Computed values

We ran r²SCAN on Zr2BSe (P63/mmc) and found that its atomic volume is 17.6 Å³/atom.

When TiPN3 (#9) (no spin) is calculated with r²SCAN, the density is 3.06 g/cm^3 and the cohesive energy (E_coh) is 5.45 eV per atom.

We ran r²SCAN on ScMo3B4 (#38) and found that its heat of formation is -0.58 eV per atom.

We ran PBEsol on Li3Sc(BO3)2 (#2) and found that its density is 2.72 g/cm^3.

When Ba2AuInO5 (#123) is calculated with HSE06, the theoretical band gap E_g is 1.93 eV.

We ran r²SCAN on Al2BP2O8(PO4) (I-4) (remark: without LO-TO splitting) and found that its highest optical phonon frequency at Γ is 1237 1/cm.

We ran r²SCAN on Cu3Se2S (#38) and found that its density is 5.68 g/cm^3, its energy relative to the most stable decomposition products is -16 meV/atom, its cohesive energy (E_coh) is 3.52 eV per atom and its density of states at the Fermi level is 0.31 per eV per atom.

We ran r²SCAN on YNb3S6 (R32) and found that its dω/dP of the highest-frequency Γ-point mode is 5.29 cm⁻¹ per GPa, its Grüneisen constant of the highest-wavenumber vibration at the Brillouin zone centre is 1.14, its pressure coefficient of the highest-frequency Raman mode is 5.29 cm⁻¹ per GPa, its min. mode Gruneisen parameter at Γ (wavenumbers over 50 cm⁻¹) is 0.46, its bulk modulus under hydrostatic pressure is 90 GPa and its maximum zone-center phonon frequency without the nonanalytic correction is 417 1/cm.

When Cs2TiOF4 (#33) is calculated with r2SCAN+rVV10, the density is 4.54 g/cm^3, the energy relative to the most stable decomposition products is -14 meV/atom and the cohesive energy (E_coh) is 5.02 eV per atom.

When Sn4P3S (#221) is calculated with PBEsol, the compression modulus is 77 GPa.

We ran HSE06 on BaCuSbSe3 (#11) and found that its theoretical direct band gap is 1.37 eV and its density is 5.67 g/cm^3.

When inverse perovskite Ba3PbO (Pm-3m) is calculated with r²SCAN, the magnetic moment per atom is 0.00 μ_B/atom.

When Zr2HS3Cl3 (Cm) is calculated with r²SCAN, the heat of formation is -1.61 eV per atom.

We ran r²SCAN on Sc2RuHg (#123) and found that its mean interband contribution to Im ε between 800 and 2500 nm is 15.4, its average C_abs/V of a small sphere in water (λ = 700–1350 nm) is 6.8 μm² per μm³ and its average C_abs/V of a small sphere in water (λ = 400–700 nm) is 16.4 μm² per μm³.

When Y3InBr3 (#221) is calculated with r2SCAN+rVV10, the density is 5.03 g/cm^3, the energy relative to the most stable decomposition products is 89 meV/atom, the cohesive energy (E_coh) is 4.25 eV per atom and the density of states at the Fermi level is 0.21 per eV per atom.

When LiAlTe2 (Pna21) is calculated with HSE06, the theoretical band gap E_g is 3.14 eV.

We ran r2SCAN+rVV10 on RhO(OH) (#160) and found that its magnetic moment per atom is 0.00 μ_B/atom.

In the lab, Cu2CdGeS4 (wurtz-stannite, Pmn21) shows a density of 4.595 g/cm³ (300 K, X-ray). We ran r²SCAN on stannite Cu2CdGeS4 and found that its density is 4.63 g/cm^3 and its cohesive energy (E_coh) is 3.58 eV per atom.

We ran PBEsol, Reuss's bound at 300 K on Rh3Pb7 (Im-3m) and found that its PBEsol Reuss bulk modulus K_R at 300 K is 81.8 GPa.

We ran the Bethe-Salpeter equation (on r2SCAN's bands) on perovskite RbCaH3 and found that its Bethe-Salpeter binding energy E_b of the first singlet exciton is 0.849 eV, its energy offset ΔE of the lowest optically bright exciton from the lowest singlet state is 77 meV, its energy difference ΔE between the first non-dark singlet state and the lowest singlet state is 77 meV, its total oscillator strength of the lowest bright exciton is 9.09 per nm³, its oscillator strength of the first bright exciton along its strongest polarization direction is 9.1 per nm³ and its exciton singlet–triplet splitting is 370.4 meV.

We ran r²SCAN on Bi2ICl (Cm) and found that its highest Bi-209 NQR transition frequency is 296.1 MHz.

When Li4(BH4)Cl3 (#159) is calculated with r²SCAN, the magnetic moment per atom is 0.00 μ_B/atom.

When Ba2FeTaO6 (#225) is calculated with r²SCAN, the atomic volume is 13.4 Å³/atom.

We ran PBEsol, harmonic on TiGe2O6 (#162) and found that its minimum PBEsol ω_opt at Γ (< 0 if imaginary) is 156 1/cm, its GGA-PBEsol frequency of the top Gamma-point phonon excluding the LO shift is 743 1/cm, its lowest phonon frequency at cell-doubling q-points (PBEsol, negative if imaginary) is 103 1/cm, its most negative phonon frequency (PBEsol, 0 if no imaginary modes) is 0 1/cm, its maximum phonon frequency (PBEsol) is 773 1/cm and its mean vibrational frequency calculated with the PBEsol functional is 410 1/cm.